At the PBEsol+D3(BJ) level, the (100) surface of Te5Se [P2] (17.4 Å film) shows an EA of 4.56 eV.

According to PBE+D3(BJ), a (010)-oriented surface of CdHgZnTe3 [Imm2, no. 44] (11.4 Å thin film) has an EA of 4.17 eV.

According to DFT (PBEsol), the (001) surface of hexagonal La2O3 [P-3m1] (18.1 Å film) has an EA of 1.61 eV. Experiment gives La2O3 (P-3m1) an electron affinity of 1.9 eV.

At the DFT (PBEsol) level, a (100)-oriented surface of Be2Cd3S4Te [I-4m2, no. 119] (7.7 Å thin film) shows an EA of 3.79 eV.

According to DFT (PBE), an isolated sheet of SnSe has an EA of 3.28 eV.

According to HSE06@PBE, an isolated sheet of ordered GaTe0.5Se0.5 (remark: doubtful) has an EA of 3.45 eV.

According to HSE06@PBE, a (111)-oriented surface of cubic Cs2SnBr6 (12.5 Å thin film) has an EA of 4.46 eV.

According to DFT (PBE), an isolated sheet of BiSbTe3 has an EA of 4.43 eV.